Simulation summary

the Pt-Au-Ag compound PtAuAg2 (P-3m1) ((3,3) superlattice) was studied in r2SCAN meta-GGA, where its density equals 15.12 g/cm³, its mean distance to the nearest neighbour equals 2.847 Å, its lattice constant a equals 2.847 Å, its lattice constant c equals 28.54 Å, its mean distance from Au to its 12 nearest neighbours equals 2.886 Å and its mean distance from Pt to its 12 nearest neighbours equals 2.852 Å. DyCuOSe (P4/nmm) was studied in r²SCAN+SOC, where its magnetic moment equals 1.23 μB per atom. chromium hafnium carbide (CrHfC2) (I41/amd) was studied in SevenNet-l3i5 (machine-learned potential), where its formation energy equals -0.25 eV per atom. D023 ZrAl3 was studied in WC, where its density of states within about 0.4 eV of the Fermi level equals 0.273 states/eV per atom. Within DFT-LDA, cadmium zinc sulfide (CdZnS2) (R3m) (remark: doubtful: it includes the strain energy of another functional's geometry) is found to have a formation energy of -0.75 eV per atom. Within revPBE0, Sr2CaNBi (P4/mmm) is found to have a theoretical band gap of 1.29 eV. Within PET-MAD-S 1.6 (machine-learned potential), TiRh4ZnCdAl (P4mm) ((2,2) superlattice) is found to have a volume of 14.4 Å³ per atom. Within DFT (PBEsol), vanadium molybdenum carbide (VMoC2) (P3m1) ((4,4) superlattice) is found to have a volume of 9.7 Å³ per atom.